Calculations on a neutral As-on-In antisite in La5In2As (space group I4/mcm) (32-atom cell, from the pure elements) with r2SCAN+SOC (remark: doubtful: it includes the strain energy of another functional's geometry) yield a defect formation enthalpy ΔHf of -1.56 eV.
With HSE06, we obtain for a neutral Se-on-Sn antisite (site 2 of 2) in CdSn3Se4 (space group R-3m) (32-atom cell, from the pure elements) (remark: doubtful: it includes the strain energy of another functional's geometry) a defect formation enthalpy ΔHf of 1.56 eV.
Calculations on a neutral vacancy on the In sublattice (V_In) (site 1 of 2) in ordered In0.375Ga0.625Sb (space group P-4m2) (relative to the pure elements, supercell of 32 atoms) with optPBE-vdW (remark: doubtful: it includes the strain energy of another functional's geometry) yield a defect formation enthalpy ΔHf of 0.86 eV.
With SOGGA, we obtain for a neutral vacancy on the Ti sublattice (V_Ti) (6-fold site) in Ti3ZnC2 MAX phase (relative to the pure elements, supercell of 48 atoms) (remark: doubtful: it includes the strain energy of another functional's geometry) a defect formation enthalpy ΔHf of 8.10 eV.
With r2SCAN+D3(BJ), we obtain for a neutral interstitial He atom (He_i) in vanadium(II) bromide (space group P-3m1) (supercell of 27 atoms, under vanadium-rich conditions) (remark: not the ground state) a defect formation enthalpy ΔHf of 0.37 eV.
Calculations on a neutral Ge vacancy (next to 3 Si and 1 Sn) in SnGe5Si8 (space group Cm) (42-atom cell, from the pure elements) with r2SCAN-L (remark: doubtful: it includes the strain energy of another functional's geometry) yield a defect formation enthalpy ΔHf of 1.92 eV.
With HSE06, we obtain for a neutral Sn interstitial in Sn2Ge13Si (space group Cm) (32-atom cell, from the pure elements) (remark: doubtful: it includes the strain energy of another functional's geometry) a defect formation enthalpy ΔHf of 3.81 eV.
Calculations on a neutral Ag-on-Pd antisite (Ag_Pd) (site 1 of 4) in ScPd9Ag2 (space group P4/mmm) (relative to the pure elements, supercell of 24 atoms) with OFR2 (remark: doubtful: it includes the strain energy of another functional's geometry) yield a defect formation enthalpy ΔHf of 0.47 eV.
Calculations on a neutral Sb-on-In antisite (Sb_In) (site 1 of 4) in In4Ga2AsSb5 (space group P3m1) (relative to the pure elements, supercell of 36 atoms) with r²SCAN (remark: doubtful) yield a defect formation enthalpy ΔHf of 1.61 eV.
With r2SCAN+D3(BJ), we obtain for a neutral Ca-on-Al antisite in Ca5Mg4Al (space group P4/mmm) (40-atom cell, from the pure elements) a defect formation enthalpy ΔHf of 0.65 eV.
Calculations on a neutral vacancy on the O sublattice (V_O) (2-fold site) in lead hafnate (space group Ima2) (relative to the pure elements, supercell of 30 atoms) with HSE06 (remark: doubtful: it includes the strain energy of another functional's geometry) yield a defect formation enthalpy ΔHf of 5.29 eV.
Calculations on a neutral Al vacancy in Na3AlAs2 (space group Ibam) (48-atom cell, from the pure elements) with MACE-MPA-0 (machine-learned potential) yield a defect formation enthalpy ΔHf of 2.56 eV.
With r²SCAN, we obtain for a neutral vacancy on the In sublattice (V_In) (9-fold site) in NaInSb (space group P1) (relative to the pure elements, supercell of 36 atoms) (remark: doubtful) a defect formation enthalpy ΔHf of 1.30 eV.
With optPBE-vdW, we obtain for a neutral vacancy on the Ga sublattice (V_Ga) (site 5 of 5) in InGa5PSb5 (space group P3m1) (relative to the pure elements, supercell of 36 atoms) (remark: doubtful: it includes the strain energy of another functional's geometry) a defect formation enthalpy ΔHf of 1.24 eV.
With HSE06, we obtain for a neutral vacancy on the Pt sublattice (V_Pt) (site 1 of 3) in La2Pt4AlGe3 (space group P-4m2) (relative to the pure elements, supercell of 30 atoms) (remark: doubtful: it includes the strain energy of another functional's geometry) a defect formation enthalpy ΔHf of 1.63 eV.
With HSE06, we obtain for a neutral Ir vacancy (site 3 of 3) in La2Ir4Sn3Ge (space group P-4m2) (30-atom cell, from the pure elements) (remark: doubtful: it includes the strain energy of another functional's geometry) a defect formation enthalpy ΔHf of 0.98 eV.
Calculations on the neutral Ni self-interstitial (Ni_i) in Ir3PtNi4Si8 (space group Pm) (relative to the pure elements, supercell of 32 atoms) with PET-OMat-S (machine-learned potential) yield a defect formation enthalpy ΔHf of 0.13 eV.
With HSE06, we obtain for the neutral B self-interstitial (B_i) in T2-Ta5B2Si (space group I4/mcm) (relative to the pure elements, supercell of 32 atoms) (remark: doubtful: it includes the strain energy of another functional's geometry) a defect formation enthalpy ΔHf of 2.15 eV.
Calculations on a neutral Pd-on-Cu antisite (Pd_Cu) (site 3 of 4) in Sc3PdCu8 (space group P3m1) (relative to the pure elements, supercell of 36 atoms) with HSE06 (remark: doubtful: it includes the strain energy of another functional's geometry) yield a defect formation enthalpy ΔHf of -1.00 eV.
Calculations on a neutral Al interstitial in CaCuAl (space group I4/mmm) (30-atom cell, from the pure elements) with LDA (remark: doubtful: it includes the strain energy of another functional's geometry) yield a defect formation enthalpy ΔHf of 0.52 eV.
Calculations on a neutral vacancy on the Pt sublattice (V_Pt) (3-fold site) in platinum sesquisulfide (space group R-3m) (supercell of 40 atoms, under platinum-rich conditions) with PET-OMAD-S (machine-learned potential) (remark: doubtful: it includes the strain energy of another functional's geometry) yield a defect formation enthalpy ΔHf of 2.42 eV.
Calculations on a neutral interstitial H atom (H_i) in Al7As6Sb (space group R3m) (relative to the pure elements, supercell of 42 atoms) with MACE-MPA-0 (machine-learned potential) yield a defect formation enthalpy ΔHf of 1.06 eV.
Calculations on a neutral vacancy on the Ta sublattice (V_Ta) (site 1 of 2) in ordered Ta0.5Nb0.5N (space group P-62m) (relative to the pure elements, supercell of 36 atoms) with GGA-PBEsol yield a defect formation enthalpy ΔHf of 3.67 eV.
With r²SCAN, we obtain for a neutral vacancy on the Zr sublattice (V_Zr) in Zr2IrCo (space group R-3m) (relative to the pure elements, supercell of 32 atoms) a defect formation enthalpy ΔHf of 2.87 eV.
With GAM, we obtain for a neutral vacancy on the O sublattice (V_O) (site 2 of 3) in a sheet of copper germanate (relative to the pure elements, supercell of 30 atoms) (remark: not the ground state; doubtful: it includes the strain energy of another functional's geometry) a defect formation enthalpy ΔHf of 2.59 eV.
With TM, we obtain for a neutral vacancy on the Au sublattice (V_Au) in AuInSn (space group P63mc) (relative to the pure elements, supercell of 24 atoms) (remark: doubtful: it includes the strain energy of another functional's geometry) a defect formation enthalpy ΔHf of 0.74 eV.
Calculations on a neutral vacancy on the Sc sublattice (v_Sc) in ScV3B8 (space group P6/mmm) (relative to the pure elements, supercell of 48 atoms) with optB86b-vdW (remark: doubtful: it includes the strain energy of another functional's geometry) yield a defect formation enthalpy ΔHf of 4.50 eV.
Calculations on a neutral vacancy on the Cu sublattice (V_Cu) in BaCu2Al3 (space group Cmcm) (relative to the pure elements, supercell of 24 atoms) with r²SCAN yield a defect formation enthalpy ΔHf of 1.59 eV.
Calculations on a neutral Ru-on-Ga antisite (Ru_Ga) in ZrRuPdGa (space group I-4m2) (relative to the pure elements, supercell of 32 atoms) with GGA-PBEsol yield a defect formation enthalpy ΔHf of 1.79 eV.
Calculations on a neutral vacancy on the Na sublattice (V_Na) (site 2 of 2) in Na2MnSnSe4 (space group I-4) (relative to the pure elements, supercell of 32 atoms) with r2SCAN+rVV10 (remark: doubtful: it includes the strain energy of another functional's geometry) yield a defect formation enthalpy ΔHf of 3.09 eV.
With r²SCAN, we obtain for the neutral Br self-interstitial (Br_i) in KAs4O6Br (space group P6/mmm) (relative to the pure elements, supercell of 36 atoms) a defect formation enthalpy ΔHf of 1.61 eV.
Calculations on a neutral As vacancy (next to 3 Al and 1 In) in InGaAlAs3 (space group P3m1) (24-atom cell, from the pure elements) with MACE-MPA-0 (machine-learned potential) yield a defect formation enthalpy ΔHf of 2.75 eV.